Computed values

| compound | system | functional | remark | result |
|---|---|---|---|---|
| amorphous SiO2 slab carrying 4.1 F atoms per nm² of surface | etch step (*O)SiF3 + HF(g) + NH3(g) → *OH + NH3(g) + SiF4(g) (HF breaking the last Si-O back bond, with NH3 as the proton's relay; once the site has reacted with 2 HF), Si site, reactant r(Si-F) = 1.56, 1.57, 1.57 Å and r(Si-O) = 1.60 Å, rupture of the 1.60 Å bond, A_cell = 1.45 nm² | r2SCAN+rVV10 | this method missed its lab check on barriers; a barrierless path may exist; a higher saddle may lie on the way; one patch of a glass that a learned potential made; one site of one small amorphous model; the saddle covers only a later part of the step; the surface is metastable, as it has a lower form | transition-state energy (relative to the separated reactants) -0.90 eV |
| amorphous Zn2SiO4 | reaction Si-O + NH3 → Si-NH2 + H-O of one molecule with one Si-O bond, at one 1.61 Å bond picked as typical, with the attacked Si bonded to 4 O, and the leaving O to 1 Si and 2 Zn at angles of 108° and 143° to the bond | PBE0-D3(BJ) on r2SCAN+rVV10 geometries | barely checked against measurements; a learned potential made the glass; other bonds change too; probably about 0.2 eV too low, to judge by coupled cluster on molecules; the search is unsure in glasses with a metal; the attacked bond doesn't fully break | transition-state energy (relative to the free gas and the empty glass) 1.91 eV |
| TiO2 in non-crystalline form | reaction Ti-O + H2S → Ti-SH + H-O of one molecule with one Ti-O bond, for one representative 2.17 Å Ti–O bond, attacked Ti coordinated by 6 O, leaving O by 3 Ti, at 102° and 112° to the breaking bond | PBE0-D3(BJ) on r2SCAN+rVV10 geometries | barely checked against measurements; a learned potential made the glass; other bonds change too; probably about 0.2 eV too low, to judge by coupled cluster on molecules; the search is unsure in glasses with a metal; the attacked bond doesn't fully break; includes a lasting rearrangement of the glass | transition-state energy (relative to the free gas and the empty glass) 3.25 eV |
| amorphous SiOₓ with x = 1.75 (modelled as Si40O70) | reaction Si-Si + HBr → Si-Br + H-Si of one molecule with one Si-Si bond, at one 2.38 Å bond picked as typical, with the attacked Si bonded to 3 O and 1 Si, and the leaving Si to 3 O and 1 Si at angles of 107°, 108° and 118° to the bond | rev-vdW-DF2 on r2SCAN+rVV10 geometries | barely checked against measurements; the glass is a bond-switching model; other bonds change too; probably about 0.2 eV too low, to judge by coupled cluster on molecules | transition-state energy (relative to the free gas and the empty glass) 1.63 eV; activation barrier (from the molecule's lowest state beside the bond) 1.44 eV |
| amorphous SiO2 with one OH group per six Si atoms (Si36O75H6 model) | reaction Si-O + H2S → Si-SH + H-O of one molecule with one Si-O bond, for one representative 1.61 Å Si–O bond, attacked Si coordinated by 4 O, leaving O by 2 Si, Si–O–Si angle 156° | r2SCAN on r2SCAN+rVV10 geometries | barely checked against measurements; the glass is a bond-switching model; probably about 0.2 eV too low, to judge by coupled cluster on molecules | transition-state energy (relative to the free gas and the empty glass) 2.62 eV; activation barrier (from the molecule's lowest state beside the bond) 2.49 eV |
| amorphous GeSe2 | reaction Ge-Se + H2O → Ge-OH + H-Se of one molecule with one Ge-Se bond, at one 2.4 Å bond picked as typical, with the attacked Ge bonded to 4 Se, and the leaving Se to 2 Ge at an angle of 101° to the bond | PBE0-D3(BJ) on r2SCAN+rVV10 geometries | barely checked against measurements; a learned potential made the glass; probably about 0.2 eV too low, to judge by coupled cluster on molecules; the highest of 2 saddles | transition-state energy (relative to the free gas and the empty glass) 1.08 eV; activation barrier (from the molecule's lowest state beside the bond) 1.44 eV |
| 2×1-reconstructed Si(100) with each dimer atom terminated by one H | reaction Si-H* + Co(iPr-amd)2 → Si-Co(iPr-amd)* + HiPr-amd (ligand exchange on a hydrogen-ended surface; iPr-amd = N,N'-diisopropylacetamidinato), 1.18 nm² simulation cell | rev-vdW-DF2//r2SCAN+rVV10 | not checked against measurements; a structure isn't fully relaxed; crowded by its periodic images | transition-state energy (relative to the separated reactants) -0.15 eV |
| non-crystalline sp² BN | reaction B-N + HCl → B-Cl + H-N of one molecule with one B-N bond, lowest of all such bonds tested | r2SCAN on r2SCAN+rVV10 geometries | barely checked against measurements; the glass is a bond-switching model; probably about 0.2 eV too low, to judge by coupled cluster on molecules; the molecule may have easier ways to react | transition-state energy (relative to the free gas and the empty glass) -0.20 eV |
| porous organosilicate glass (SiCOH) with a CH3:Si ratio of 2:3 (Si27C18O45H54 model) | reaction Si-CH3 + CH3OH → Si-OCH3 + CH4 of one molecule with one Si-CH3 bond, for one 1.84 Å Si–C bond selected for low transition-state energy, attacked Si coordinated by 3 O and 1 C, leaving C by 3 H and 1 Si, at 111°, 111° and 112° to the breaking bond | r2SCAN on r2SCAN+rVV10 geometries | barely checked against measurements; the glass is a bond-switching model; probably about 0.2 eV too low, to judge by coupled cluster on molecules | transition-state energy (relative to the free gas and the empty glass) 1.72 eV; activation barrier (from the molecule's lowest state beside the bond) 2.07 eV |
| Si32P4O74 model of phosphosilicate glass with one phosphorus atom per eight silicon atoms | reaction P-O + HBr → P-Br + H-O of one molecule with one P-O bond, at a representative 1.55 Å P–O bond, attacked P coordinated by 4 O, leaving O by 1 P and 1 Si, P–O–Si angle 152° | PBE0-D3(BJ) on r2SCAN+rVV10 geometries | barely checked against measurements; the glass is a bond-switching model; probably about 0.2 eV too low, to judge by coupled cluster on molecules | transition-state energy (relative to the free gas and the empty glass) 2.41 eV; activation barrier (from the molecule's lowest state beside the bond) 2.45 eV |
| a-SiC:H with 42 at.% H (modeled as Si40C44H60) | reaction Si-C + HCl → Si-Cl + H-C of one molecule with one Si-C bond, one selected 1.88 Å bond with a low TS, the attacked Si bonded to 3 C and 1 Si, the leaving C bonded to 2 H and 2 Si at 111°, 111° and 112° to the bond | rev-vdW-DF2 on r2SCAN+rVV10 geometries | barely checked against measurements; the glass is a bond-switching model; probably about 0.2 eV too low, to judge by coupled cluster on molecules | transition-state energy (relative to the free gas and the empty glass) 0.65 eV; activation barrier (from the molecule's lowest state beside the bond) 0.96 eV |
| SiOₓ (amorphous, x = 1.5, cell formula Si44O66) | reaction Si-Si + H2 → Si-H + H-Si of one molecule with one Si-Si bond, mean value for 2 representative bonds | r2SCAN on r2SCAN+rVV10 geometries | barely checked against measurements; the glass is a bond-switching model; probably about 0.2 eV too low, to judge by coupled cluster on molecules | transition-state energy (relative to the free gas and the empty glass) 2.32 eV; activation barrier (from the molecule's lowest state beside the bond) 2.13 eV |